r²SCAN+U run on FeOF (Cm, no. 8) finished: largest local moment = 3.86 Bohr magnetons, magnetization = 0.00 T, magnetic energy difference ΔE = E_other − EFM (lowest-energy other order) = -234 meV per magnetic atom [measured: FeOF (tetragonal, P42/mnm): ordered moment = 4.8 μB (for Fe, neutron diffraction)]
r²SCAN run on CoLiO2 (C2/m, no. 12) finished: largest local moment = 2.43 Bohr magnetons, magnetization = 0.36 T, magnetic energy difference ΔE = E_other − EFM (lowest-energy other order) = 17 meV per magnetic atom
r²SCAN+rVV10 run on MnCdTe2 (R3m, no. 160) finished: largest local moment = 4.37 Bohr magnetons, magnetization = 0.00 T, magnetic energy difference ΔE = E_other − EFM (lowest-energy other order) = -54 meV per magnetic atom
r²SCAN run on U4FeSi3 (Cm) finished: largest local moment = 2.20 Bohr magnetons, magnetization = 0.04 T, abs((N_↑ − N_↓)/(N_↑ + N_↓)) at EF = 2 %, magnetic energy difference ΔE = E_other − EFM (lowest-energy other order) = -14.9 meV per magnetic atom
r²SCAN run on Co6Mn3Ge2Si (P-3m1, no. 164) finished: largest local moment = 3.18 Bohr magnetons, magnetization = 1.29 T, abs((N_↑ − N_↓)/(N_↑ + N_↓)) at EF = 92 %, magnetic energy difference ΔE = E_other − EFM (lowest-energy other order) = 102 meV per magnetic atom
r²SCAN+U run on Rb2MnOF4 (P4/mmm) finished: largest local moment = 2.38 Bohr magnetons, magnetization = 0.00 T, magnetic energy difference ΔE = E_other − EFM (lowest-energy other order) = -108 meV per magnetic atom
r²SCAN+U run on Ga2MnO4 (Fd-3m, no. 227) finished: largest local moment = 4.05 Bohr magnetons, magnetization = 0.00 T, magnetic energy difference ΔE = E_other − EFM (lowest-energy other order) = -24 meV per magnetic atom [measured: ordered moment = 3.6 μB (spinel, for Mn, Mn2+ on tetrahedral A sites, neutron diffraction)]
r²SCAN run on MnCrF6 (P-1) finished: largest local moment = 3.32 Bohr magnetons, magnetization = 0.00 T, magnetic energy difference ΔE = E_other − EFM (lowest-energy other order) = -6.9 meV per magnetic atom